First-principles data

Within MS0, a neutral Al-site vacancy (VAl) (site 3 of 3) in Al9YCa2 (R-3m) (48 atoms per supercell) is found to have a N(E) within ~0.4 eV of EF of 0.395 states/eV per atom.

A neutral Zr-site vacancy (VZr) in ZnCu2Zr2 (P4/mbm) (30 atoms per supercell) was studied in r2SCAN+SOC, where its N(E) within ~0.4 eV of EF equals 0.861 states/eV per atom.

Within AM05, a neutral Y-on-Pd antisite defect (YPd) in Al4AuPdY2 (Amm2) (32 atoms per supercell) is found to have a N(E) within ~0.4 eV of EF of 0.424 states/eV per atom.

Within BEEF-vdW, a neutral Bi-site vacancy (VBi) (site 1 of 4) in Bi8Ag3Ca4 (P-4m2) (30 atoms per supercell) is found to have a N(E) within ~0.4 eV of EF of 0.512 states/eV per atom.

A neutral Al-site vacancy (VAl) (next to 3 Al and 7 Mg) in Al5Mg7Ba (Cm) (26 atoms per supercell) was studied in DFT-HSE06, where its N(E) within ~0.4 eV of EF equals 0.319 states/eV per atom.

A neutral Pd vacancy in Sc3RhPd2Ga3 (P-62m) (27-atom cell) was studied in DFT-r2SCAN, where its N(E) within ~0.4 eV of EF equals 0.583 states/eV per atom.

A neutral N interstitial (N_i) in Rh3V (P6_3/mmc) (24 atoms per supercell) was studied in HSE03, where its N(E) within ~0.4 eV of EF equals 0.582 states/eV per atom.

Cu2GeS3 (Imm2) was studied in DFT (LDA), where its N(E) within ~0.4 eV of EF equals 0.126 states/eV per atom.

Within optB88-vdW, Br incorporated on the S sublattice (BrS) (next to 3 Nb) in PtNbS4 (P-3m1) (1/16 substitution) is found to have a N(E) within ~0.4 eV of EF of 0.333 states/eV per atom.

Within DFT-PBEsol, S substituting for Te (site 1 of 2) in Y4SnPTe2 (P2/m) (1 in 8) is found to have a N(E) within ~0.4 eV of EF of 0.306 states/eV per atom.

Within DFT (LDA), Cu4Ti (Pnma) is found to have a N(E) within ~0.4 eV of EF of 0.431 states/eV per atom.

Ir substituting for Pt (6-fold site) in SrPt4B (P6/mmm) (1 in 24) was studied in rMS-RPBEl, where its N(E) within ~0.4 eV of EF equals 0.566 states/eV per atom.

Within BEEF-vdW, a neutral Sr-site vacancy (VSr) (site 2 of 2) in Al2HfSr3O9 (P-3m1) (45 atoms per supercell) is found to have a N(E) within ~0.4 eV of EF of 0.695 states/eV per atom.

Within DFT-PBEsol, Ag incorporated on the Au sublattice (AgAu) in CuAu I (dopant: Ag, 25%) is found to have a N(E) within ~0.4 eV of EF of 0.296 states/eV per atom.

Mg incorporated on the Ti sublattice (MgTi) in RhTiAs (P31m) (1/9 substitution) was studied in DFT-HSE06, where its N(E) within ~0.4 eV of EF equals 0.418 states/eV per atom.

In incorporated on the Sn sublattice (InSn) (site 2 of 6) in Sn3Ge4 (P1) (1/12 substitution) was studied in DFT-HSE06, where its N(E) within ~0.4 eV of EF equals 0.104 states/eV per atom.